Simulation summary

* KNaTa₂O₆ (P4/mmm): DFT (r2SCAN) density-of-states mass of conduction electrons 1.8 m₀, conduction band effective density of states N_c at room temperature 6.1e+19 cm^-3, energy offset of the second conduction band from the first 0.00 eV, hole effective mass 2.0 m₀, density-of-states mass m_d* for holes 8.3 m₀, N_v at room temperature 6e+20 cm^-3
* CaNi₂Ge₂ (I4/mmm): DFT (r2SCAN) ρλ along the worst axis 11.6 ×10⁻¹⁶ Ω m²